First-principles data

cubic double perovskite BYNO, -2% biaxial strain in the (111) plane | PBEsol | static k value: 69; vs experiment: unstrained Ba2YNbO6 (Fm-3m): static permittivity 29 (ceramic, 300 K, at 4.9 GHz)
Ga1 Li1 Mo2 O8 (No. 2), -1.2% biaxial strain in the (010) plane | r2SCAN | static k value: 10